At the GGA-PBEsol level, fluorite-type PtSn2 [Fm-3m] shows a resistivity at 300 K of 12 μΩ cm.